First-principles data

Sr3Ag2Sn2 (No. 57)
functional: r²SCAN
mean atoms-in-molecules (AIM) basin volume for Sr: 21.9 Å3
mean atoms-in-molecules (AIM) basin volume for Ag: 29.0 Å3
mean atoms-in-molecules (AIM) basin volume for Sn: 42.8 Å3

Mg(HSeO3)2 (P21/c)
functional: r²SCAN
m_e*: 2.00 m₀

Ca2Pd3Bi4 (I4/mmm)
functional: r²SCAN+rVV10
absorption cross section per unit volume of a small sphere in water from 400 to 700 nm: 24 μm²/μm³
absorption cross section per unit volume of a small sphere in water from 700 to 1350 nm: 5.0 μm²/μm³

SrTcN3 (C2/c)
functional: r²SCAN
E_form: -0.5 eV/atom